Computed values

Crystal  Symmetry  Case  Method  Remark  Result  lab value
PtNi₄Zn₅  C2/m, No. 12  ε_[100] = -3%, uniaxial  DFT-PBE  doubtful: it includes the strain energy of another functional's geometry  E_strain 7.802 meV per atom  -
CdZnS₂  P3m1, No. 156  ε_[0001] = +2%, uniaxial  DFT-PBEsol  doubtful  static dielectric constant κ 9.6  -
CdSnO₂  P4/nmm, No. 129  -  rev-vdW-DF2  -  theoretical energy gap 0.99 eV  -
MgCdZn₂S₄  Amm2, No. 38  -  SevenNet-l3i5 (machine-learned potential)  -  E_form -0.87 eV atom⁻¹  -
HfVN₂  Pmmm, No. 47  -2.25% isotropic strain within the (001) plane  SevenNet-0 (machine-learned potential)  -  volume per atom 10.2 Å³ per atom  -
cubic GaP  -  +1.2% isotropic strain within the (001) plane  GLLB-SC  -  theoretical energy gap 2.34 eV  unstrained GaP (cubic, F-43m): band gap 2.26 eV (300 K)
Mg₄NSbBr₂  I4̄m2, No. 119  at the lattice parameters of Mg₄NSbCl₂  DFT-PBEsol  -  theoretical minimum direct band gap 0.447 eV  -
LiAuSn2  P-3m1  -0.5% uniaxial strain along [0001]  DFT (r2SCAN)  -  volume per atom 22.6 Å³ per atom  -
CsYGa₄H₄  P2/m, No. 10  -  DFT (r2SCAN)  doubtful: it includes the strain energy of another functional's geometry  E_form -0.28 eV atom⁻¹  -
InGa₃As₄  Amm2, No. 38  +4.5% isotropic strain within the (001) plane  DFT (LDA)  -  E_strain 27.75 meV per atom; mean in-plane normal stress in the tension-positive convention 3.996 GPa  -
Ba2SnGeF8  P4mm  -  HSE06@PBE  -  theoretical energy gap 4.47 eV  -
HfZr2VN4  C2/m  -  PET-OMat-S (machine-learned potential)  -  frequency of the lowest Γ-point optical mode (negative values denote imaginary frequencies) -83.17 cm⁻¹  -
Na2TiCrO6  P4/mmm  -  DFT (r2SCAN)  -  E_form -2.17 eV atom⁻¹  -
TaW₃S₄Se₄  P3m1, No. 156  ε = -1.5% along [11̄00], all other strain components zero  DFT (r2SCAN)  -  theoretical energy gap 0.00 eV  -
InGa2P3  Cm  +2.25% uniaxial strain along [100]  DFT (LDA)  -  conduction-band effective mass 0.09 mₑ  -
Co3RhAl4  Im-3m  -  DFT-PBE  -  E_form -0.70 eV atom⁻¹  -